Calculated properties

[rev-vdW-DF2] Sn_4 cluster on monolayer MoSe2, lowest-energy geometry found, no chemical reaction with the support (remark: the same calculation in r2SCAN+rVV10 missed its lab check; a much lower form may have been missed; the program warned about an electronic state; the heaped form may be barely stable, or a saddle; the flat form isn't level): average binding energy per atom of the supported cluster, free-atom reference (positive = bound) = 2.53 eV